First-principles data

With r2SCAN meta-GGA, we obtain for RbLu(SeO3)2 (space group P63mc, hexagonal) a VB1–VB2 splitting of 0.04 eV.

Calculations on Cu2MgSnTe4 (space group Pmn21, orthorhombic) with r2SCAN+rVV10 yield a VB1–VB2 splitting of 0.00 eV.

With r2SCAN meta-GGA, we obtain for NaSbCl2F4 (space group P42/m, tetragonal) a VB1–VB2 splitting of 0.00 eV.

Calculations on C11H8FNO (space group P-1) with r2SCAN+rVV10 yield a VB1–VB2 splitting of 0.07 eV.

With r2SCAN meta-GGA, we obtain for In2HfO5 (space group Pnma) a VB1–VB2 splitting of 0.00 eV.

With r2SCAN meta-GGA, we obtain for KBiTe2O8 (space group C2/c) a VB1–VB2 splitting of 0.53 eV.

Calculations on Na2HgSe2 (space group I4/mmm, tetragonal) with r2SCAN+rVV10 yield a VB1–VB2 splitting of 0.00 eV.

Calculations on InGeO3 (space group P-31m, trigonal) with r2SCAN meta-GGA yield a VB1–VB2 splitting of 1.00 eV.

With r2SCAN+rVV10, we obtain for C32H32N2 (space group P-1) a VB1–VB2 splitting of 0.89 eV.

With r2SCAN meta-GGA, we obtain for Li4Lu2O5 (space group Cmmm, orthorhombic) a VB1–VB2 splitting of 0.06 eV.

Calculations on RbCaSbBr6 (space group P312, trigonal) with r2SCAN+rVV10 yield a VB1–VB2 splitting of 0.79 eV.

Calculations on C6H14N2 (space group P21/c, monoclinic) with r2SCAN+rVV10 yield a VB1–VB2 splitting of 0.00 eV.

Calculations on Cs2CeSnS4 (space group P2/m, monoclinic) with r2SCAN+rVV10 yield a VB1–VB2 splitting of 1.37 eV.

With r2SCAN+rVV10, we obtain for Ag8SiTe6 (space group Pmn21) a VB1–VB2 splitting of 0.00 eV.

Calculations on Fr2LiF3 (space group C2/m, monoclinic) with r2SCAN meta-GGA yield a VB1–VB2 splitting of 0.00 eV.

Calculations on Na3LuCl6 (space group R-3, rhombohedral) with r2SCAN+rVV10 yield a VB1–VB2 splitting of 0.00 eV.

With r2SCAN meta-GGA, we obtain for GeF3 (space group Fm-3m, cubic) a VB1–VB2 splitting of 1.98 eV.

Calculations on Rb3Ac(BO3)2 (space group P-3m1, trigonal) with r2SCAN meta-GGA yield a VB1–VB2 splitting of 0.15 eV.

Calculations on C11H17NO5 (space group P21, monoclinic) with r2SCAN+rVV10 yield a VB1–VB2 splitting of 0.00 eV.

Calculations on SrErCuTe3 (space group Cmcm, orthorhombic) with r2SCAN+rVV10 yield a VB1–VB2 splitting of 0.00 eV.

With r2SCAN+rVV10, we obtain for KTb(C2O4)(SO4)·H2O (space group P21/c, monoclinic) a VB1–VB2 splitting of 0.00 eV.

With r2SCAN+rVV10, we obtain for K3Sm2AcTe6 (space group C2/m) a VB1–VB2 splitting of 0.00 eV.

With r2SCAN+rVV10, we obtain for C10H10N8O6S (space group C2/c) a VB1–VB2 splitting of 0.00 eV.

With r2SCAN meta-GGA, we obtain for KReF8 (space group P4/nmm, tetragonal) a VB1–VB2 splitting of 0.00 eV.

Calculations on garnet-type Sr3In2Ge3O12 with r2SCAN meta-GGA yield a VB1–VB2 splitting of 0.00 eV.

Calculations on SrAgBiS3 (space group P21/m, monoclinic) with r2SCAN+rVV10 yield a VB1–VB2 splitting of 0.21 eV.

With r2SCAN+rVV10, we obtain for C20H12AgN3O3 (space group P-1, triclinic) a VB1–VB2 splitting of 0.01 eV.

With r2SCAN+rVV10, we obtain for C12H11Cl2N3Zn (space group P-1, triclinic) a VB1–VB2 splitting of 0.12 eV.

Calculations on Cs2ZrBr4F2 (space group C2/m, monoclinic) with r2SCAN+rVV10 yield a VB1–VB2 splitting of 0.04 eV.

Calculations on (H3O)Sc(H5O2)F5·2H2O (space group Pc) with r2SCAN+rVV10 yield a VB1–VB2 splitting of 0.00 eV.

With r2SCAN+rVV10, we obtain for C26H32CaN2O14P2 (space group P-1, triclinic) a VB1–VB2 splitting of 0.00 eV.

Calculations on Rb2SnTe2S (space group P-1, triclinic) with r2SCAN+rVV10 yield a VB1–VB2 splitting of 0.02 eV.